a-HfO2 (6.7 OH/nm²), reaction O-H* + LaCp3 → O-La(C5H5)2* + CpH (LaCp3 = tris(cyclopentadienyl)lanthanum) at a full inhibitor layer of butanethiol (bound by BuSH + OH* → C4H9S* + H2O; 3.3 per nm²), 1.19 nm² periodic slab, gas held at 10 Pa by transition-state theory on r2SCAN+rVV10 (remark: not checked against measurements; one patch of a glass that a learned potential made; the inhibitors move aside, over an unknown barrier; with estimated vibrations) => Arrhenius activation energy Ea with the adsorbed state as initial state, T = 250 °C 1.88 eV, base-10 logarithm of the Arrhenius A factor for reaction from the adsorbed precursor state in s⁻¹ at 250 °C 13.1, log k (base 10, k in s⁻¹) for the surface reaction from the adsorbed state at 250 °C -5.0, log10(k_rev/s⁻¹) at 250 °C 9.8, decadic logarithm of the reaction probability per incident molecule at 250 °C -12.5